Calculated properties

## wurtzite aluminum nitride [P6<sub>3</sub>mc], Ca atom occupying an Al lattice site (Ca<sub>Al</sub>), charge +1, spin 1, about Cs symmetry, nucleus: Ca with 5 N at 2.16 to 2.85 Å, part of the defect, 2.23 Å from the atom with the most spin
HSE06 results
remark: the isotropic part lacks core polarization
principal ⁴³Ca hyperfine value (smallest in size): -14.3 MHz
principal ⁴³Ca hyperfine value (middle in size): -21.8 MHz
principal ⁴³Ca hyperfine value (largest in size): -27.8 MHz

## monoclinic HfO2 [P21/c], Ca on Hf's site next to N on O's site, charge +1, spin 1, on the O site with 3 Hf at a mean 2.08 Å, about C1 symmetry, nucleus: Ca with 6 O at 2.14 to 2.43 Å and 1 N at 2.37 Å, part of the defect, 2.37 Å from the atom with the most spin
HSE06 results
remark: the isotropic part lacks core polarization
principal ⁴³Ca hyperfine value (smallest in size): 1.00 MHz
principal ⁴³Ca hyperfine value (middle in size): 1.05 MHz
principal ⁴³Ca hyperfine value (largest in size): -1.70 MHz